[r2SCAN] N_Ge substitutional impurity at the NiGe(001)∥Ge(001) interface, 1.03×10¹⁴ cm⁻² (remark: another sort of site lies lower; the contact is strongly strained; an idealized interface; this method failed its lab check): relative energy E_rel on an interior Ge lattice site (main interface site taken as zero) = 1.88 eV, energy at the substitutional site in the seventh Ge atomic layer relative to the main interface site = 1.72 eV, E(Ge site, 3rd atomic layer of Ge) − E(main interface site) = 0.79 eV, energy at the substitutional site in the second Ge atomic layer relative to the main interface site = 0.30 eV, energy on the substitutional site in the first atomic layer of Ge relative to the main interface site = 0.00 eV, energy difference, interfacial interstitial minus principal interface site = -0.18 eV
[r²SCAN+rVV10] cubic TiRu(100)/ferroelectric orthorhombic HfO₂(100) junction (remark: this method failed a lab check: work of separation): ideal work of separation = 2.41 J/m²
[r²SCAN with HSE06 band edges] interface between PdCu₃ and β-Ga₂O₃(100) (remark: this method failed its lab check): φ_Bn = 1.13 eV, φ_Bp = 3.06 eV
[r²SCAN with HSE06 band edges] crystalline WZrN₂ on an amorphous ZrO₂ substrate, with 2 interfacial O atoms per nm² (remark: a learned potential made the glass; doubtful): φ_Bp = 3.973 eV
[r²SCAN+rVV10] CsCl-type LiTl(110)/rhombohedral RhF₃(011̄2) junction (remark: this method failed a lab check: work of separation): ideal work of separation = 2.64 J/m²
[r²SCAN+rVV10] cubic TiW(110) [bcc (110)]/orthorhombic Rb₂S₅(001) junction: smallest cross-interface atomic separation = 2.34 Å, dipole potential step across the interface = 1.08 eV
[r²SCAN+rVV10 with HSE06 band edges] R-3m Ba3Nb2O8(0001) on P42/nmc HfO2(101): valence-band edge of Ba₃Nb₂O₈ above that of HfO₂ = -0.68 eV, conduction-band edge of Ba₃Nb₂O₈ above that of HfO₂ = -0.80 eV
[r²SCAN+rVV10] hexagonal TaB₂(0001)/trigonal Nd₂O₂Se(0001) junction (remark: this method failed a lab check: work of separation): ideal work of separation = 2.00 J/m²
[r2SCAN] largely disordered ScTc on an amorphous ZrO₂ substrate, with 7 interfacial O atoms per nm² (remark: a learned potential made the glass; this method failed its lab check): EWF = 3.427 eV
[a dielectric-dependent hybrid with spin–orbit coupling] Ba0.5Pb0.5HfO3/LaSc0.5In0.5O3 on Ca0.5Pb0.5ZrO3(001) (remark: this method failed a lab check: barrier for electrons): conduction-band edge of LaSc₀.₅In₀.₅O₃ above that of Ba₀.₅Pb₀.₅HfO₃ = 2.047 eV
[r2SCAN] largely disordered PtZr on an amorphous HfO₂ substrate, with 4.5 interfacial O atoms per nm² (remark: a learned potential made the glass): workfunction of the detached gate metal = 3.921 eV
[HSE06 with spin–orbit coupling] InP/InAs0.8125P0.1875 on InAs0.8125P0.1875(001): conduction-band edge of InAs₀.₈₁₂₅P₀.₁₈₇₅ above that of InP = -0.380 eV, valence-band edge of InP above that of InAs₀.₈₁₂₅P₀.₁₈₇₅ = -0.216 eV, calculated band gap of InP = 1.080 eV, calculated band gap of InAs₀.₈₁₂₅P₀.₁₈₇₅ = 0.484 eV
[r²SCAN with HSE06 band edges] interface between Ni₂Ga₃ and O-terminated diamond(100) (remark: this method failed its lab check): φ_Bn = 3.29 eV, φ_Bp = 2.01 eV
[r²SCAN+rVV10] I41/a SrMoO4(101) on P63mc BeO(10-10): ideal work of separation = 0.68 J/m², smallest cross-interface atomic separation = 1.66 Å, dipole potential step across the interface = -1.42 eV
[r²SCAN+rVV10] hexagonal Nb₂GaC(101̄0)/tetragonal InGaSb₂(100) [zincblende (110)] junction (remark: this method failed a lab check: work of separation): ideal work of separation = 1.14 J/m²
[r²SCAN+rVV10] Al(111) on a molybdenum disilicide-type WSi₂(110) substrate: ideal work of separation = 2.80 J/m², W_adh (upper limit 2 × metal surface energy) = 2.06 J/m², Young contact angle θ_Y = 0 deg, film–substrate separation = 2.25 Å